DFT results

Co5Pd3 (R3m), at 10 GPa by r²SCAN → net magnetization 1.30 μB/atom
LaFe4Al8 (I4/mmm), -2.25% equibiaxial strain in (001) by AM05 → density of electronic states g(E) within roughly 0.4 eV on either side of the Fermi level 0.635 states/eV per atom, spin polarisation of the electronic states near the Fermi level -30.76 %, maximum local spin moment 1.432 Bohr magnetons
Zr3PO (R-3) by SevenNet-0 (machine-learned potential) (remark: without LO-TO splitting) → highest Γ-point phonon frequency 413 cm⁻¹
Zr2Mn3In (R-3m), pressure: 5 GPa by PBEsol+DMFT → computed bandgap 0.00 eV
NaBeAs (P4/nmm) by GGA-PBEsol → incompressibility 48 GPa
CaMgC2N4 (R-3m) by r²SCAN → atomic volume 12.6 A^3/atom
HfZr2Pd4As4 (Pm) by BLYP (remark: doubtful: the average over energy may be far from the value at the Fermi level itself, and can even change the other way) → density of electronic states g(E) within roughly 0.4 eV on either side of the Fermi level 0.239 states/eV per atom
Ga5AlP2As4 (Pmm2) by SCAN (remark: doubtful) → CBM effective mass 0.09 m0